{"compound": "ZnSeCl", "space_group": "P-3m1", "method": "r2SCAN+rVV10", "energy of formation [eV per atom]": -0.72}
{"compound": "MoO3", "space_group": "P6_3", "method": "r2SCAN+U", "energy of formation [eV per atom]": -1.89, "lab value": "MoO3 (molybdite, Pnma): formation enthalpy = -745.2 kJ/mol, or -1.931 eV/atom (298 K)"}
{"compound": "Hf5MnSb3", "space_group": "P6_3/mcm", "method": "r²SCAN", "energy of formation [eV per atom]": -0.42}
{"compound": "YIr2O6", "space_group": "P-31m", "method": "HSE", "energy of formation [eV per atom]": -1.48}
{"compound": "LaRuSi", "space_group": "P4/nmm", "method": "r²SCAN", "energy of formation [eV per atom]": -0.85}
{"compound": "Zn8In8Sb8HTe8", "space_group": "Cm", "method": "r2SCAN+rVV10", "energy of formation [eV per atom]": -0.27}
{"compound": "Y2ScN3", "space_group": "P-3m1", "method": "r²SCAN", "energy of formation [eV per atom]": -1.98}
{"compound": "Y11ThTa3TcO28", "space_group": "P2", "method": "r²SCAN", "energy of formation [eV per atom]": -3.63}